Calculated properties

1. InGaZnO4 in the amorphous state, O atom (neighbours Zn at 1.95 Å (which has 4 O), Ga at 1.95 Å (5 O), In at 2.15 Å (5 O), Zn at 2.22 Å (4 O); 2.44 Å from the defect) at interstitial H (charge 0; as H on metal; nearest metals Zn at 1.6 Å, In at 2.0 Å, Zn at 2.5 Å, Zn at 2.7 Å and Ga at 3.0 Å): LAK on r2SCAN geometries (remark: a learned potential made the glass; the structure isn't a minimum in HSE06; this form is never the stable one in HSE06) Fermi contact coupling A_iso of ¹⁷O -34.7 MHz, oxygen-17 principal hyperfine parameter A of smallest magnitude -18.0 MHz, principal ¹⁷O hyperfine coupling constant of intermediate magnitude -18.3 MHz, ¹⁷O hyperfine tensor eigenvalue of greatest magnitude -67.7 MHz